| Crystal | Space group | System | Functional | Remark | Result |
|---|---|---|---|---|---|
| NaBeP | P63/mmc, No. 194 | - | HSE06 with spin-orbit coupling where it matters, over all directions | - | mean electron mass 0.56 m_e |
| BeGaAsTe | P3m1 | (11-20) surface | r2SCAN+rVV10 | - | ionization energy 5.34 eV |
| ErCl3 | C2/m, No. 12 | - | r2SCAN+rVV10 | 4f moments left out | net moment 0.00 μB/atom |
| K3TaNb2O6(BO3)2 | Cm, No. 8 | - | r²SCAN | - | density 4.39 g/cm³; energy above competing phases 0 meV/atom; cohesive energy 6.28 eV/atom |
| Ba6Sn2NH | Fm-3m | - | r²SCAN | - | energy of formation -0.78 eV/atom |
| BaMgSnWO6 | R3m | - | r²SCAN | - | calculated band gap 2.30 eV |
| Rb3Zn4As4I (111) surface | P4/mmm, No. 123 | - | r²SCAN | - | surface energy 0.33 J/m2 |
| CuCdBS3 (11-2) surface | Cc, No. 9 | - | r2SCAN+rVV10 | may be polar | surface energy 0.61 J/m2 |
| AlTiSbO6 | P42nm | - | r2SCAN+U | - | mean linear thermal expansion at 300 K in the full quasi-harmonic approximation by r2SCAN+U 5.0 10⁻⁶/K; share of the positive part of the expansion at 300 K that modes with a negative Grüneisen parameter cancel, by r2SCAN+U 4 %; ratio of the lattice thermal conductivity to the linear expansion at 300 K in r2SCAN+U 3.52 MW/m |
| RbZn2InO4 | R-3m, No. 166 | - | HSE06 | - | volume 13.7 Å³/atom |
| Li6Sn4S5 | C2/m | - | r2SCAN+rVV10 | - | bulk modulus 38 GPa |
| CdHfO3 | Pnma | temperature: 300 | Boltzmann equation in PET-MAD, on a structure that the potential relaxed and DFT didn't | - | share of the lattice thermal conductivity that is tunnelling between modes at 300 K by the Boltzmann equation in a learned potential 12.05 %; share of the heat-carrying phonons' scattering that is by four-phonon collisions at 300 K by the Boltzmann equation in a learned potential 14.3 %; free path beyond which half of the heat is carried at 300 K by the Boltzmann equation in a learned potential 8.9 nm; lattice thermal conductivity along a at 300 K by the Boltzmann equation in a learned potential 3.65 W/(m K); lattice thermal conductivity along b at 300 K by the Boltzmann equation in a learned potential 4.50 W/(m K); lattice thermal conductivity along c at 300 K by the Boltzmann equation in a learned potential 4.41 W/(m K) |
| LaSc3Te6 | Cmc21, No. 36 | - | HSE06 | - | energy of formation -1.54 eV/atom |
| Fe4Ni6Pt3 | I-43m, No. 217 | - | r²SCAN | - | largest atomic moment 3.17 μB; magnetisation 1.28 T; size of the spin polarisation at Fermi level 71 %; lead of parallel spins over the best other order 49 meV per magnetic atom |
| MgAl4SiP6 | P21, No. 4 | - | r²SCAN | - | volume 20.6 Å³/atom |
| BaYAlTiO6 | Pc | - | a fit to the RPA's screening (on r2SCAN's bands) | - | inverse range of the screening 1.45 Å⁻¹ |